- NaV2O4 in C2/c, #15: r2SCAN+D3 formation energy -2.52 eV/atom
- Heusler Ru2TiSn: HSEsol formation energy -0.87 eV/atom
- Na2SrGeS4 in R3c, #161: MS2 formation energy -1.31 eV/atom
- ZrB12 in Fm-3m, #225: rVV10 formation energy -0.20 eV/atom
- rhombohedral B4C in R-3m, #166: PET-MAD (a learned potential that was trained on r2SCAN), at its own relaxed structure and not DFT's formation energy -0.06 eV/atom [experimental value: formation enthalpy = -71 kJ/mol (298 K)]
- orthorhombic LuFeO3 in Pnma: r2SCAN+U formation energy -2.84 eV/atom
- orthorhombic Sb2Se3 in Pnma, #62: r2SCAN+rVV10 formation energy -0.29 eV/atom [experimental value: formation enthalpy = -128.7 kJ/mol (298.15 K, weighted average of two determinations, calorimetry)]
- trirutile ZnTa2O6: r2SCANh formation energy -2.81 eV/atom
- half-Heusler LuPtBi in F-43m, #216: HSEsol formation energy -1.19 eV/atom
- stannite Cu2ZnGeSe4 in I-42m, #121: SCAN formation energy -0.39 eV/atom
- EuMg2Sb2 in P-3m1, #164: HSEsol formation energy -0.90 eV/atom
- B2 ErAu: PET-OMat (a learned potential that was trained on PBE), at its own relaxed structure and not DFT's formation energy -0.90 eV/atom